First-principles data

## zinc-blende mercury selenide [F-43m], +2% equibiaxial strain in (110)
PET-OMat-S (machine-learned potential) results
minimum optical phonon frequency ω_min at the Γ point (imaginary modes negative): 102.5 cm-1

## ZrMgN2 [R-3m], -1% equibiaxial strain in (0001)
PBEsol results
minimum optical phonon frequency ω_min at the Γ point (imaginary modes negative): 173.1 cm-1
Tr(κL)/3 at room temperature: 20.39 W m⁻¹ K⁻¹
κ_lat ⊥ c at room temperature: 23.82 W m⁻¹ K⁻¹
κL,c(300 K): 13.54 W m⁻¹ K⁻¹
direction-averaged lattice contribution to the thermal conductivity at room temperature with every element isotopically pure: 21.36 W m⁻¹ K⁻¹

## Pb2Zr [P21/m]
r2SCAN results
average DOS within approximately ±0.4 eV of the Fermi level: 0.383 states/eV per atom

## TiBaP2S8 [P-3], +4.5% equibiaxial strain in (0001)
PBEsol results
remark: doubtful
static εr: 33.8

## NbW [Fd-3m], -3% uniaxial strain along [001], other dimensions held
r2SCAN results
average DOS within approximately ±0.2 eV of the Fermi level: 0.597 states/eV per atom
⟨vF⟩: 7.775 10⁵ m/s
strain energy: 20.16 meV atom⁻¹
axial stress under uniaxial loading (tensile positive): -13.36 GPa

## Au2Bi2O2SSe [P4mm]
SevenNet-0+D3(BJ) (machine-learned potential) results
remark: without LO-TO splitting
maximum zone-center phonon frequency (no LO-TO splitting): 435 cm-1

## AlIrMo6 [Pm-3]
PBEsol results
vL (polycrystal): 6.317 km/s
shear sound speed (polycrystalline): 3.375 km/s
ΘD (elastic): 455.1 K

## TaRuCu2 [I4/mmm]
PET-MAD-S 1.6 (machine-learned potential) results
minimum optical phonon frequency ω_min at the Γ point (imaginary modes negative): 132.6 cm-1

## wurtzite zinc oxide [P63mc], -2.25% equibiaxial strain in (10-10)
DD-r2SCANH results
calculated energy gap: 3.37 eV
lab value: unstrained ZnO (P63mc): band gap = 3.3 eV (298 K)

## Sn2CuAu2Co [Immm], +1.5% uniaxial deformation along [100], cell otherwise fixed
PBEsol results
remark: not the ground state
average nearest-neighbor distance ⟨dNN⟩: 2.668 Å
shortest center-to-vertex distance in the Sn coordination polyhedron: 2.731 Å
d_max from Sn to its first coordination shell: 2.875 Å

## Al5Ir [Pmmm], +0.8% equibiaxial strain in (010)
rev-vdW-DF2 results
average DOS within approximately ±0.2 eV of the Fermi level: 0.360 states/eV per atom

## cadmium diarsenide [I4122], uniaxial [110] strain of -0.75%
r2SCAN results
mean atomic volume: 25.3 Å^3/atom

## Si3C [R3m], under an applied pressure of 5 GPa
GFN1-xTB (tight binding) results
average DOS within approximately ±0.2 eV of the Fermi level: 0.141 states/eV per atom

## AlCdIr2 [P4/mmm]
RPA@PBEsol results
remark: doubtful: it includes the strain energy of another functional's geometry
formation energy per atom: -0.40 eV/atom

## ZnCuHfMg [F-43m]
PBEsol results
calculated energy gap: 0.00 eV

## Ta2GaB [Cm]
MS-PBEl results
average DOS within approximately ±0.4 eV of the Fermi level: 0.310 states/eV per atom

## Mg7Zn [P-6m2]
r2SCAN results
electron-phonon resistivity at 300 K: 8.0 μΩ·cm

## K4H3F [I4/mmm]
r2SCAN results
directionally averaged hole effective mass (harmonic mean): 1.302 mₑ

## In2Hf2N [R-3m], under an applied pressure of 12 GPa
MS-B86bl results
average DOS within approximately ±0.2 eV of the Fermi level: 0.352 states/eV per atom

## SnAuAs [C2]
SevenNet-l3i5 (machine-learned potential) results
mean atomic volume: 26.7 Å^3/atom

## In3SbTe2 [Immm], at 0.5 GPa
r2SCAN results
remark: without LO-TO splitting
maximum zone-center phonon frequency (no LO-TO splitting): 129 cm-1

## ordered Sc0.5In0.5N [I41/amd]
HSEsol results
calculated energy gap: 2.38 eV

## MgAl3 [Pm-3m], on the lattice of MgGa3
r2SCAN results
average DOS within approximately ±0.2 eV of the Fermi level: 0.320 states/eV per atom
polarization-averaged intraband plasma energy: 9.597 eV
directionally averaged resistivity–mean free path product: 7.425 10⁻¹⁶ Ω m²

## Al2Fe [Fddd]
SevenNet-0 (machine-learned potential) results
formation energy per atom: -0.32 eV/atom
lab value: Al2Fe (P-1): formation enthalpy = -81.59 kJ/mol, or -0.28187 eV/atom (298 K)